DFT results

Q: What does r2SCAN+U give for HgNp(PO4)2 [C2/m, No. 12]?
A: The number of electrons in occupied 3p states per P atom is 1.0, the occupied P 3p band center relative to the valence band maximum is -5.67 eV, the number of electrons in occupied 2p states per O atom is 4.9 and the occupied O 2p band center relative to the valence band maximum is -3.47 eV.

Task: estimate the r2SCAN+rVV10 result for C9H14Cl2OTi [P21, No. 4].
Answer: number of electrons in occupied 3d states per Ti atom 2.3, occupied Ti 3d band center relative to the valence band maximum -1.56 eV, number of electrons in occupied 1s states per H atom 0.7, occupied H 1s band center relative to the valence band maximum -5.47 eV, number of electrons in occupied 2p states per C atom 3.0 and occupied C 2p band center relative to the valence band maximum -4.24 eV